Computed values

GeZnO2 [P4mm] by r2SCAN+rVV10 -> heat of formation -1.1 eV/atom
YSc2N3 [P-3m1] by PBEsol -> heat of formation -1.9 eV/atom
ordered Hf$_{0.5}$Zr$_{0.5}$Cr$_{2}$N$_{3}$ [P3m1, trigonal] by PBEsol -> heat of formation -1.0 eV/atom
Hf2Ti2VSi3 [Pm] by PBE -> heat of formation -0.5 eV/atom
NiCoSi2 [P4/mmm] by PET-OMat-S (machine-learned potential) -> heat of formation -0.4 eV/atom
VPd$_{3}$ intermetallic [I4/mmm, tetragonal] by PBEsol (remark: doubtful: it includes the strain energy of another functional's geometry) -> heat of formation -0.2 eV/atom
Ir3Al [Pm-3m] by MACE-MPA-0 (machine-learned potential) -> heat of formation -0.4 eV/atom
ordered Mg$_{0.5}$Zn$_{0.5}$O [R$\bar{3}$m, rhombohedral] by LDA -> heat of formation -2.4 eV/atom
PtFeNi$_{6}$ intermetallic [Cmmm, orthorhombic] by SevenNet-0 (machine-learned potential) -> heat of formation 0.0 eV/atom
YScInN3 [P3m1] by optB88-vdW (remark: doubtful: it includes the strain energy of another functional's geometry) -> heat of formation -1.5 eV/atom
Si$_{3}$As$_{4}$ [I$\bar{4}$3d, cubic] by PBEsol (remark: doubtful: it includes the strain energy of another functional's geometry) -> heat of formation 0.2 eV/atom
PrFe2Co2Ge2 [Pnnm] by PBE -> heat of formation -0.3 eV/atom
ordered Mg$_{0.75}$Cd$_{0.25}$CuO$_{2}$ [Amm2, orthorhombic] by r²SCAN (remark: doubtful: it includes the strain energy of another functional's geometry) -> heat of formation -1.5 eV/atom
RuCuAl$_{6}$ intermetallic [P$\bar{6}$m2, hexagonal] by PET-OMat-S (machine-learned potential) -> heat of formation -0.3 eV/atom
CaIrO2S [P4/mmm] by SCAN (remark: doubtful: it includes the strain energy of another functional's geometry) -> heat of formation -1.2 eV/atom
SbB$_{5}$P$_{6}$ [Amm2, orthorhombic] by vdW-DF-cx (remark: doubtful: it includes the strain energy of another functional's geometry) -> heat of formation 0.5 eV/atom